Simulation summary

At the r2SCAN meta-GGA level, orthorhombic Pt2InGe (space group Pmmn) shows an imaginary part of the interband dielectric function at 0.5 eV of 40, an imaginary part of the interband dielectric function at 0.75 eV of 36, an imaginary part of the interband dielectric function at 1 eV of 18, an imaginary part of the interband dielectric function at 1.25 eV of 16, an imaginary part of the interband dielectric function at 1.5 eV of 14 and an imaginary part of the interband dielectric function at 2 eV of 11.
At the r2SCAN meta-GGA level, monoclinic Y4GaSeS2 (space group P2/m) shows an imaginary part of the interband dielectric function at 0.5 eV of 20, an imaginary part of the interband dielectric function at 0.75 eV of 19, an imaginary part of the interband dielectric function at 1 eV of 18, an imaginary part of the interband dielectric function at 1.25 eV of 14, an imaginary part of the interband dielectric function at 1.5 eV of 11 and an imaginary part of the interband dielectric function at 2 eV of 8.9.
At the r2SCAN meta-GGA level, tetragonal Sr2MgGeN (space group P4/mmm) shows an imaginary part of the interband dielectric function at 3 eV of 10 and an imaginary part of the interband dielectric function at 5 eV of 5.1.
According to r2SCAN meta-GGA, rhombohedral SrCa2Ag2Ge2 (space group R-3m) has an imaginary part of the interband dielectric function at 3 eV of 13 and an imaginary part of the interband dielectric function at 5 eV of 5.4.